Task: estimate the r²SCAN's bands with HSE06's correction to the gap (with spin-orbit coupling) result for sulvanite-type Cu3VTe4 (P-43m) (temperature: 300, carriers: electrons, doping: 19).
Answer: theoretical band gap with spin-orbit coupling 1.01 eV

Task: estimate the DD-r²SCANH with spin-orbit coupling result for YTiOF5 (I4mm, tetragonal).
Answer: excess of the least direct gap over the band gap by DD-r2SCANH 0.00 eV

Q: What does HSE give for AuAlS2 (I-42d, tetragonal)?
A: The theoretical band gap is 1.91 eV.

Q: What does r²SCAN+rVV10 give for a (10-2)-oriented surface of ordered W0.5Mo0.5SeS (Pm, monoclinic) (remark: may be polar)?
A: The surface energy is 0.98 J/m2.

Q: What does r²SCAN give for TaV5C3 (C2/m)?
A: The net moment is 0.00 μB/atom.

Q: What does r²SCAN give for ScTaCo2BiSb (I-4, tetragonal)?
A: The shear modulus is 79 GPa and the Young's modulus is 200 GPa.

Q: What does Boltzmann equation in PET-MAD, on a structure that the potential relaxed and DFT didn't give for ZnSnTeO6 (P4_2nm, tetragonal) (temperature: 300)?
A: The mean lattice thermal conductivity at 300 K by the Boltzmann equation in a learned potential is 14.01 W/(m K), the lattice thermal conductivity in its best direction at 300 K by the Boltzmann equation in a learned potential is 14.21 W/(m K), the lattice thermal conductivity in its worst direction at 300 K by the Boltzmann equation in a learned potential is 13.62 W/(m K), the ratio of the best direction's lattice thermal conductivity to the worst's at 300 K by the Boltzmann equation in a learned potential is 1.04, the mean lattice thermal conductivity with one isotope of each element at 300 K by the Boltzmann equation in a learned potential is 14.39 W/(m K) and the mean width of the phonons, as a share of their frequency, at 300 K by the Boltzmann equation in a learned potential is 1.27 %.

Q: What does r²SCAN, intrinsic part, bands filled at 300 K give for TiTa10Nb3C7 (P3)?
A: The spin Hall conductivity in r2SCAN is -1215 ħ/e S/cm and the spin Hall conductivity in r2SCAN with the spin along its own flow is 93 ħ/e S/cm.